compound, space group, case, theory, remark, result
PW, P-6m2, -, GGA-PBEsol, -, density of states within about 0.2 eV of the Fermi level 0.379 states/eV per atom; mean Fermi velocity 6.872 10⁵ m/s
Pt2Ni3, -, "(100) film, about 8 Å thick ({211} on the underlying cubic axes), with Mn for the outermost Pt", optB88-vdW, -, density of states within about 0.2 eV of the Fermi level 1.199 states/eV per atom; spin polarisation near the Fermi level -59.73 %; largest spin moment on one atom 3.817 μB
fluorite-type CoSi₂, -, "(111) surface plane, 15.3 Å slab", LDA, -, density of states within about 0.2 eV of the Fermi level 0.458 states/eV per atom
MoW, Imma, "(001) surface plane, 18.0 Å slab", GGA-PBE, -, density of states within about 0.2 eV of the Fermi level 0.640 states/eV per atom
Al₂Pd, -, "(111) film, thickness ~14 Å, Cd replacing the outermost Al atoms", rev-vdW-DF2, doubtful, density of states within about 0.2 eV of the Fermi level 0.455 states/eV per atom
Mo₅W₂, C2/m, -, LDA, -, density of states within about 0.2 eV of the Fermi level 0.570 states/eV per atom
Ta, Im-3m, -, rVV10, -, density of states within about 0.2 eV of the Fermi level 1.288 states/eV per atom; mean Fermi velocity 6.157 10⁵ m/s
BiIn, -, "(100) film, thickness ~12 Å, P replacing the outermost Bi atoms", WC, doubtful, density of states within about 0.2 eV of the Fermi level 0.252 states/eV per atom